First-principles data

Within ωB97X-D3(BJ), the exchange reaction SnH(CH3)3(g) + BH3(g) → SnH2(CH3)2(g) + BH2CH3(g) is found to have a Sn-H distance (new bond in the first product) of 1.71 Å, a Sn-H Mayer bond order (new bond in the first product) of 0.94, a Hirshfeld charge on the Sn in the first product of 0.43 e, a B-C distance (new bond in the second product) of 1.56 Å, a B-C Mayer bond order (new bond in the second product) of 1.16 and a Hirshfeld charge on the B in the second product of 0.18 e.